r²SCAN gives Ta2WVC4 in #65 a ΔE_f of -0.45 eV per atom.
r2SCAN-L predicts that Cu6GaGe in #187 has a ΔE_f of -0.02 eV per atom.
rev-vdW-DF2 predicts that VGe2W3 in P4/mmm has a ΔE_f of 0.29 eV per atom.
TM predicts that LiYRhSb in #216 has a ΔE_f of -0.88 eV per atom.
PET-OMat-S (machine-learned potential) gives ScGe2SbSe2S3 in #8 a ΔE_f of -0.64 eV per atom.
WC gives MgCd7SSe7 in P3m1 (remark: doubtful: it includes the strain energy of another functional's geometry) a ΔE_f of -0.67 eV per atom.
HSE predicts that InAg2Sb in #47 (remark: doubtful: it includes the strain energy of another functional's geometry) has a ΔE_f of 0.15 eV per atom.
rSCAN gives GaAlS3 in #161 (remark: doubtful: it includes the strain energy of another functional's geometry) a ΔE_f of -0.96 eV per atom.